Calculated properties

Q: What does r2SCAN+rVV10 give for the (111) surface of K2(SH)(SeH) (Pm)?
A: The surface energy is 0.25 J/m2.